Calculated properties

Sr2ZnO3 in Immm by LDA (remark: doubtful: it includes the strain energy of another functional's geometry) -> energy of formation -2.69 eV/atom
LiTaIrAl in F-43m by r2SCANh -> calculated smallest direct gap 2.108 eV
Cd4S2SeTe in I-4 by PBEsol -> bulk modulus 53 GPa
Ag1 Se2 Y1 in P-3m1 by PBEsol -> energy of formation -1.20 eV/atom
Mg3ZnO4 in P4/nmm, -2.25% biaxial strain in the (001) plane by WC -> calculated band gap 2.55 eV
Hf2CrN in P63/mmc by HSE06 (remark: not the ground state) -> calculated band gap 0.00 eV
Mg1 Pd1 Rh1 Zn1 in F-43m by PET-MAD-S 1.6 (machine-learned potential) -> volume 14.2 Å³/atom
Al2 As1 B2 P3 in P3m1, [0001], [11-20] shear strain component = +3% by BEEF-vdW (remark: doubtful: the gap is so narrow that the bands may be crossed or inverted) -> calculated smallest direct gap 0.230 eV